First-principles data

Calculations on In_Zn in YRu2Zn2C (space group P4/mmm, tetragonal) (25% In) with DFT-PBEsol yield a DOS near EF (about ±0.4 eV) of 0.410 states/eV per atom.
Calculations on Mn_Nb (site 3 of 3) in TaNb5Mo6 (space group C2/m, monoclinic) (1 in 10) with DFT (r2SCAN) yield a DOS near EF (about ±0.4 eV) of 0.631 states/eV per atom.
With DFT (LDA), we obtain for Sr2AlInBi4 (space group Pmma, orthorhombic) a DOS near EF (about ±0.4 eV) of 0.476 states/eV per atom.
Calculations on neutral V_Ga in Ba5Au2Ga (space group I4/mcm, tetragonal) (32-atom cell) with hybrid DFT (HSE06) yield a DOS near EF (about ±0.4 eV) of 0.863 states/eV per atom.